formula, system, theory, remark, log10 of the first-order rate constant in s⁻¹ for barrier crossing from the adsorbed state at 300 °C, log10 of the first-order rate constant in s⁻¹ for barrier crossing from the adsorbed state at 400 °C
α-quartz SiO2(10-10) with 7.6 vicinal silanols per nm², "reaction O-H* + Si2Cl6 → O-Si(SiCl3)Cl2* + HCl (first ligand exchange; SiCl3 = trichlorosilyl), 1.31 nm² cell", transition-state theory on HSE06-D3(BJ)//r²SCAN+rVV10 with a ωB97M-V cluster correction, r2SCAN+rVV10 missed its lab check on barriers, 6.0, 6.8